First-principles data

When YCo2Sb2 in I4/mmm is calculated with DFT (r2SCAN), the plasma energy is 4.01 eV, the square root of the mean-square Fermi velocity is 5.72 ×10⁵ m/s, the resistivity–mean free path product (ρλ) is 18.3 ×10⁻¹⁶ Ω m², the ħω_p,min is 3.65 eV, the largest principal plasma frequency is 4.65 eV and the ρλ product along the best axis is 13.3 ×10⁻¹⁶ Ω m². We ran DFT (r2SCAN) on Zr3Rh in P4/mmm and found that its plasma energy is 4.19 eV, its square root of the mean-square Fermi velocity is 3.73 ×10⁵ m/s, its resistivity–mean free path product (ρλ) is 11.3 ×10⁻¹⁶ Ω m², its ħω_p,min is 3.99 eV, its largest principal plasma frequency is 4.29 eV and its ρλ product along the best axis is 10.9 ×10⁻¹⁶ Ω m². When Sb5Sm3Ti in P63/mcm is calculated with r2SCAN+rVV10, the plasma energy is 3.28 eV, the square root of the mean-square Fermi velocity is 5.42 ×10⁵ m/s, the resistivity–mean free path product (ρλ) is 30.0 ×10⁻¹⁶ Ω m², the ħω_p,min is 2.09 eV, the largest principal plasma frequency is 4.85 eV and the ρλ product along the best axis is 16.3 ×10⁻¹⁶ Ω m². We ran r2SCAN+U+rVV10 on Br7Cr2Cs2Rb in I4/mmm and found that its plasma energy is 1.58 eV, its square root of the mean-square Fermi velocity is 4.17 ×10⁵ m/s, its resistivity–mean free path product (ρλ) is 106 ×10⁻¹⁶ Ω m², its ħω_p,min is 0.18 eV, its largest principal plasma frequency is 1.93 eV and its ρλ product along the best axis is 71.3 ×10⁻¹⁶ Ω m². We ran DFT (r2SCAN) on Ca2FN2 in C2/c and found that its plasma energy is 2.54 eV, its square root of the mean-square Fermi velocity is 3.96 ×10⁵ m/s, its resistivity–mean free path product (ρλ) is 31.0 ×10⁻¹⁶ Ω m², its ħω_p,min is 0.29 eV, its largest principal plasma frequency is 3.63 eV and its ρλ product along the best axis is 17.6 ×10⁻¹⁶ Ω m². We ran DFT (r2SCAN) on Co4Fe3Zn in P4/mmm and found that its plasma energy is 5.83 eV, its square root of the mean-square Fermi velocity is 4.52 ×10⁵ m/s, its resistivity–mean free path product (ρλ) is 11.8 ×10⁻¹⁶ Ω m², its ħω_p,min is 5.77 eV, its largest principal plasma frequency is 5.95 eV and its ρλ product along the best axis is 11.3 ×10⁻¹⁶ Ω m². We ran DFT (r2SCAN) on AuCu4Tb in F-43m and found that its plasma energy is 3.31 eV, its square root of the mean-square Fermi velocity is 3.54 ×10⁵ m/s and its resistivity–mean free path product (ρλ) is 19.2 ×10⁻¹⁶ Ω m². We ran DFT (r2SCAN) on Nb5SiB2 in I4/mcm and found that its plasma energy is 3.12 eV, its square root of the mean-square Fermi velocity is 3.81 ×10⁵ m/s, its resistivity–mean free path product (ρλ) is 20.4 ×10⁻¹⁶ Ω m², its ħω_p,min is 2.95 eV, its largest principal plasma frequency is 3.20 eV and its ρλ product along the best axis is 19.3 ×10⁻¹⁶ Ω m². We ran DFT (r2SCAN) on AuMoV in C2/m and found that its plasma energy is 3.95 eV, its square root of the mean-square Fermi velocity is 4.29 ×10⁵ m/s, its resistivity–mean free path product (ρλ) is 15.4 ×10⁻¹⁶ Ω m², its ħω_p,min is 2.50 eV, its largest principal plasma frequency is 4.80 eV and its ρλ product along the best axis is 10.9 ×10⁻¹⁶ Ω m². When Ca3Ga2Pd6 in Im-3m is calculated with DFT (r2SCAN), the plasma energy is 3.85 eV, the square root of the mean-square Fermi velocity is 5.17 ×10⁵ m/s and the resistivity–mean free path product (ρλ) is 17.8 ×10⁻¹⁶ Ω m². When Au3Ba3Ga in C2/m is calculated with DFT (r2SCAN), the plasma energy is 2.28 eV, the square root of the mean-square Fermi velocity is 3.20 ×10⁵ m/s, the resistivity–mean free path product (ρλ) is 32.7 ×10⁻¹⁶ Ω m², the ħω_p,min is 1.76 eV, the largest principal plasma frequency is 2.57 eV and the ρλ product along the best axis is 26.7 ×10⁻¹⁶ Ω m². When La5CoZn2 in Pbam is calculated with DFT (r2SCAN), the plasma energy is 2.31 eV, the square root of the mean-square Fermi velocity is 2.30 ×10⁵ m/s, the resistivity–mean free path product (ρλ) is 22.3 ×10⁻¹⁶ Ω m², the ħω_p,min is 1.76 eV, the largest principal plasma frequency is 2.97 eV and the ρλ product along the best axis is 13.7 ×10⁻¹⁶ Ω m². When Ca4Cu5P6 in Cmcm is calculated with DFT (r2SCAN), the plasma energy is 2.47 eV, the square root of the mean-square Fermi velocity is 3.18 ×10⁵ m/s, the resistivity–mean free path product (ρλ) is 28.1 ×10⁻¹⁶ Ω m², the ħω_p,min is 1.34 eV, the largest principal plasma frequency is 3.78 eV and the ρλ product along the best axis is 12.7 ×10⁻¹⁶ Ω m². We ran DFT (r2SCAN) on AsN2S3Sc6 in C2/m and found that its plasma energy is 2.57 eV, its square root of the mean-square Fermi velocity is 3.91 ×10⁵ m/s, its resistivity–mean free path product (ρλ) is 31.2 ×10⁻¹⁶ Ω m², its ħω_p,min is 2.07 eV, its largest principal plasma frequency is 3.09 eV and its ρλ product along the best axis is 20.6 ×10⁻¹⁶ Ω m². We ran DFT (r2SCAN) on Au6HfMg in C2/m and found that its plasma energy is 4.51 eV, its square root of the mean-square Fermi velocity is 6.57 ×10⁵ m/s, its resistivity–mean free path product (ρλ) is 17.3 ×10⁻¹⁶ Ω m², its ħω_p,min is 3.73 eV, its largest principal plasma frequency is 5.18 eV and its ρλ product along the best axis is 13.6 ×10⁻¹⁶ Ω m². When AgSn4Sr in P21/m is calculated with DFT (r2SCAN), the plasma energy is 4.69 eV, the square root of the mean-square Fermi velocity is 7.72 ×10⁵ m/s, the resistivity–mean free path product (ρλ) is 18.2 ×10⁻¹⁶ Ω m², the ħω_p,min is 4.61 eV, the largest principal plasma frequency is 4.86 eV and the ρλ product along the best axis is 17.6 ×10⁻¹⁶ Ω m².